Computed values

Q: What does HSE06+D3(BJ) give for the (100) CaMgH4 surface (No. 11) (17.3 Å thick film)?
A: The theoretical lowest direct band-gap energy E_dir is 4.084 eV.

Task: estimate the PBE+D3(BJ) result for a sheet of ScGaS3 (P3m1) (1 layer).
Answer: average distance from each atom to its closest neighbor 2.347 Å, vertical distance between the top and bottom atoms 6.056 Å and lattice constant a 3.699 Å